First-principles data

## Sr3Au2O4 (Pnma, #62)
r2SCAN results
net magnetic moment μ: 0.0 μB/atom